Calculated properties

- amorphous HfO2 with 6.7 OH groups per square nanometer and the Mo(CO)5 adsorbate left when Mo(CO)6 reacts and CO leaves, reaction Mo(CO)5* + H2 → Mo(CO)4(H2)* + CO, 1.19 nm² cell: rev-vdW-DF2//r²SCAN+rVV10 (remark: not checked against measurements; one patch of a glass that a learned potential made; the ligand could probably leave far faster unaided) activation barrier (from the adsorbed state) 1.27 eV, transition-state energy (relative to the separated reactants) 1.17 eV
- TiN(111), with a full layer of O in the places of the next N, and H on one O in three, reaction O-H* + Hf(MeCp)2Me2 → O-Hf(MeCp)Me2* + MeCpH (Hf(MeCp)2Me2 = dimethylbis(methylcyclopentadienyl)hafnium), 1.62 nm² cell, gas at 10 Pa: transition-state theory on optB88-vdW//r²SCAN+rVV10 (remark: r2SCAN+rVV10 missed its lab check on sticking probabilities; a higher saddle may lie on the way; an unconfirmed saddle; with estimated vibrations) log10 of the rate constant of the reaction from the adsorbed state in s⁻¹ (250 °C) -1.0
- W(110) surface covered by half a monolayer of oxygen on triply coordinated sites in a (2×1) pattern, reaction MoO2Cl2 → MoO2Cl* + Cl* at a full inhibitor layer of aniline (bound by aniline → C6H6N* + ½ H2; 3.5 per nm²), 1.70 nm² cell, gas at 10 Pa: transition-state theory on r²SCAN+rVV10 (remark: not checked against measurements; from a constrained structure, not a true saddle; the product can fall back, so it assumes a further step that takes 1 s; the top may be a constrained point on the way into the layer; with estimated vibrations) log10 of the net rate per site in s⁻¹, ignoring competing reactions (250 °C) -15.5, log10 of the net rate per site in s⁻¹, ignoring competing reactions (400 °C) -15.2, log10 of the net rate per site in s⁻¹, ignoring competing reactions (550 °C) -14.9
- clean Ru(0001), Co(CO)3(NO) adsorbed on a full inhibitor layer of (dimethylamino)trimethylsilane (bound by SiMe3(NMe2) → SiC5H14N* + ½ H2; 1.9 per nm²), 1.57 nm² cell, gas at 10 Pa: transition-state theory on r²SCAN+rVV10 (remark: not checked against measurements; it binds more strongly between the inhibitors; with estimated vibrations) log10 of the equilibrium fractional coverage by the intact molecule, ignoring reactions (250 °C) -9.7
- clean Cu(100), reaction MoCl5 → MoCl5* (between the inhibitors) at a full inhibitor layer of butanethiol (bound by BuSH → C4H9S* + ½ H2; 5.9 per nm²), less one molecule per cell,, 1.01 nm² cell, gas at 10 Pa: transition-state theory on r²SCAN+rVV10 (remark: not checked against measurements; from a constrained structure, not a true saddle; the inhibitors move aside, over an unknown barrier; the reference layer relaxed to a lower form; the top may be a constrained point on the way into the layer; with estimated vibrations) log10 of the reverse rate constant in s⁻¹ (400 °C) 2.4
- OH-terminated amorphous SiO2 (4.1 OH nm⁻²), reaction [C7H17NO2Si]H* + Ru(EtCp)2 → [C7H17NO2Si]Ru(EtCp)* + EtCpH (Ru(EtCp)2 = bis(ethylcyclopentadienyl)ruthenium) at a full inhibitor layer of (3-aminopropyl)triethoxysilane (bound by APTES + H* → SiC7H18NO2* + C2H6O; 1.4 per nm²), 1.45 nm² cell, gas at 10 Pa: transition-state theory on rev-vdW-DF2//r²SCAN+rVV10 (remark: not checked against measurements; an unconfirmed saddle; one patch of a glass that a learned potential made; the slab has a lower form; with estimated vibrations) Arrhenius activation energy of the reaction from the adsorbed state (250 °C) 2.40 eV, log10 of the reverse rate constant in s⁻¹ (250 °C) 10.3, log10 of the reaction probability per collision (250 °C) -23.9